formula, space group, theory, theoretical least direct gap [eV]
Tl5Ni2Cl9, C2/m, r²SCAN+U, 2.58